According to GFN1-xTB (tight binding), zinc-blende SiGe (F-43m) (+1% uniaxial strain along [110]) has a strain energy of 0.708 meV/atom and a uniaxial stress (tension positive) of 1.024 GPa.
At the DFT (LDA) level, CuAu-I Ga0.5Al0.5As (-2.25% biaxial strain parallel to (100)) shows a strain energy of 11.19 meV/atom and an average in-plane stress (tensile positive) of -3.591 GPa.
According to PET-MAD-S 1.6 (machine-learned potential), monoclinic Fr6H2BrCl3 (No. 8) (+3% biaxial strain parallel to (100)) has a strain energy of 3.899 meV/atom and an average in-plane stress (tensile positive) of 0.424 GPa.
According to MACE-MPA-0 (machine-learned potential), monoclinic RbKAuAs (No. 11) (-2.25% biaxial strain parallel to (010)) has a strain energy of 4.542 meV/atom and an average in-plane stress (tensile positive) of -1.032 GPa.
At the Stillinger-Weber (force field) level, Cd4HgSSe4 (R3m) (+0.8% biaxial strain in the (0001) plane) shows a strain energy of 1.204 meV/atom and an average in-plane stress (tensile positive) of 0.878 GPa.
At the DFT (r2SCAN) level, 4H-SiC (No. 186) (sheared by +4.5% between the [0001] and [1-100] axes) shows a strain energy of 11.21 meV/atom and a shear stress σs of 7.704 GPa.
According to DFT-PBEsol, tetragonal Pb6CdSe7 (No. 139) (-0.5% biaxial strain parallel to (110)) has a strain energy of 0.635 meV/atom and an average in-plane stress (tensile positive) of -0.745 GPa.
At the PET-OMAD-S (machine-learned potential) level, monoclinic MgSc2HfN4 (No. 10) (uniaxial [100] strain of +2%) shows a strain energy of 5.068 meV/atom and a uniaxial stress (tension positive) of 7.231 GPa.
At the r2SCAN+D3(BJ) level, triclinic Bi3SbS4Br4 (No. 1) (+1.2% biaxial strain parallel to (100)) shows a strain energy of 1.270 meV/atom and an average in-plane stress (tensile positive) of 0.593 GPa.
According to WC, rhombohedral ordered Mg0.5Cd0.5S (No. 160) (+1% [0001] uniaxial strain, lateral dimensions fixed) has a strain energy of 0.680 meV/atom and a uniaxial stress (tension positive) of 0.895 GPa.
According to r2SCAN+SOC, tetragonal Rb3TlCl4 (No. 139) (-3% biaxial strain parallel to (100)) has a strain energy of 10.69 meV/atom and an average in-plane stress (tensile positive) of -1.773 GPa.
At the PET-OMat-S+D3(BJ) (machine-learned potential) level, InAlS3 (R3m) (+2.25% biaxial strain in the (0001) plane) shows a strain energy of 7.834 meV/atom and an average in-plane stress (tensile positive) of 2.554 GPa.
According to MACE-MPA-0 (machine-learned potential), tetragonal Mo2IrRh (No. 123) ((001) plane strained biaxially by +2.4%, remaining dimensions unchanged) has a strain energy of 35.02 meV/atom and an average in-plane stress (tensile positive) of 14.79 GPa.
At the MACE-MPA-0 (machine-learned potential) level, PdNiO2 (R-3m) (-1% biaxial strain in the (0001) plane) shows a strain energy of 1.144 meV/atom and an average in-plane stress (tensile positive) of -1.582 GPa.
At the DFT (r2SCAN) level, tetragonal Cu2AlBS4 (No. 82) (+0.8% biaxial strain parallel to (001)) shows a strain energy of 0.836 meV/atom and an average in-plane stress (tensile positive) of 1.019 GPa.
According to PET-OMat-S (machine-learned potential), L12 VPd3 (uniaxial [111] strain of +1.5%) (remark: not the ground state) has a strain energy of 2.770 meV/atom and a uniaxial stress (tension positive) of 3.940 GPa.
According to TPSS, tetragonal ordered Ga0.5Al0.5P (No. 115) (-0.5% biaxial strain parallel to (001)) has a strain energy of 0.548 meV/atom and an average in-plane stress (tensile positive) of -0.695 GPa.
According to r2SCAN+D3(BJ), wurtzite ZnO (No. 186) (uniaxial [1-100] strain of +0.5%) has a strain energy of 0.106 meV/atom and a uniaxial stress (tension positive) of 0.582 GPa.
At the DFT (LDA) level, 4H-ZnS (No. 186) (uniaxial [11-20] strain of +2%) shows a strain energy of 2.307 meV/atom and a uniaxial stress (tension positive) of 1.966 GPa.
According to PET-OMAD-S+D3(BJ) (machine-learned potential), tetragonal Al2BAs3 (No. 119) (-0.75% biaxial strain parallel to (001)) has a strain energy of 0.913 meV/atom and an average in-plane stress (tensile positive) of -1.038 GPa.
According to PET-OMAD-S (machine-learned potential), Ca2SSe (R-3m) (+0.75% biaxial strain in the (0001) plane) has a strain energy of 0.826 meV/atom and an average in-plane stress (tensile positive) of 0.738 GPa.
According to rVV10, monoclinic SbSeCl (No. 12) (+2% biaxial strain parallel to (100)) has a strain energy of 2.928 meV/atom and an average in-plane stress (tensile positive) of 0.814 GPa.
According to DFT-PBEsol, rhombohedral ordered Ga0.25Al0.75Sb0.25As0.75 (No. 160) (-3.6% [1-100] uniaxial strain, lateral dimensions fixed) has a strain energy of 12.59 meV/atom and a uniaxial stress (tension positive) of -4.715 GPa.
According to GFN1-xTB (tight binding), 1T-PtS2 (No. 164) (sheared by +3.38% between the [1-100] and [0001] axes) (remark: doubtful: it relaxed to a cell whose proportions differ from the given one's by over 8%) has a strain energy of -45.96 meV/atom and a shear stress σs of 2.168 GPa.